{"formula": "InAl2NSb2", "sg": "I-4m2, no. 119", "xc": "PET-OMat-S (machine-learned potential)", "formation energy per atom [eV/atom]": -0.05}
{"formula": "SnZn3O4", "sg": "Cm", "xc": "DFT-PBEsol", "conduction-band effective mass [m_0]": 0.61}
{"formula": "Cd2Zn3O5", "sg": "R3m", "xc": "PBE+D3", "remark": "doubtful: the gap is so narrow that the bands may be crossed or inverted", "calculated direct band gap [eV]": 0.030, "expt.": "Cd0.4Zn0.6O (alloy, wurtzite, P63mc): optical gap = 2.95 eV (direct, electrodeposited polycrystalline film, optical transmission)"}
{"formula": "WMoS2Se2", "sg": "P-6m2, no. 187", "case": "+1% equibiaxial strain in (0001)", "xc": "PET-OMat-S+D3(BJ) (machine-learned potential)", "E_strain [meV/atom]": 2.821, "mean in-plane stress σ_∥ (positive = tensile) [GPa]": 2.393}